Calculated properties

amorphous In-Ga-Zn oxide (In:Ga:Zn = 5:1:3), Zn atom (neighbours O at 1.83, 1.84 and 2.04 Å; nearest metal In at 2.90 Å; 2.4 Å from the defect) at an O vacancy (charge +2; the missing O was bonded to 1 Ga and 2 Zn; nearest metals Zn at 2.4 Å, Zn at 2.5 Å, Ga at 2.7 Å, In at 2.9 Å and Ga at 3.4 Å)
functional: r²SCAN
remark: not checked against measurements; a learned potential made the glass; without the cell's charged background, about 0.2 eV higher per unit of positive charge; with the core hole its sign may differ
initial-state Zn 1s core-level shift (CLS) from the mean Zn binding energy in the defect-free film: 1.25 eV
initial-state Zn 1s core-level shift (CLS) from the same atom's binding energy in the pristine structure: 1.01 eV

GaP, yttrium dopant on a gallium site, neutral, defect concentration 1 × 10²⁰ cm⁻³
functional: r2SCAN + T-matrix and Boltzmann transport
remark: this method missed its lab check
lattice contribution to the thermal conductivity at 200 K: 47.4 W/m-K
lattice contribution to the thermal conductivity at 400 K: 26.1 W/m-K
lattice contribution to the thermal conductivity at 600 K: 18.6 W/m-K

hydroxylated monoclinic ZrO2(-111), with 4.5 bridging OH per nm², carrying the product of O-H* + RuO4 → O-RuO3(OH)*, H2 adsorbed, 1.33 nm² cell, gas at 10 Pa
functional: transition-state theory on r2SCAN+rVV10
remark: not checked against measurements
log10(equilibrium coverage) of the molecularly adsorbed species at 250 °C, as a fraction of sites and with reactions neglected: -8.2

bixbyite In2O3, fluorine dopant on an oxygen site paired with a nitrogen dopant on an oxygen site, lowest-energy structure taken separately for each charge
functional: DD-r2SCAN
remark: the pair may not be bound; not checked against measurements
Ω_rel for q = +2 with EF at the valence-band maximum: 5.0 Å³
relaxation volume for q = +2, EF at the CBM: 16.4 Å³
minimum dE_f/dε over defect orientations for biaxial tensile strain in the (001) plane, q = +2, EF at the VBM: -129 meV/%
max. slope of formation energy vs. (001) biaxial tensile strain across orientational variants of the defect, q = +2, EF = VBM: 72 meV/%
minimum ∂E_form/∂ε over orientations, uniaxial tension along [110] with lateral relaxation, charge state +2, Fermi level at Ev: -69 meV/%
maximum strain derivative of the defect formation energy over orientations, uniaxial tension along [110], charge state +2, Fermi level at the VBM: 58 meV/%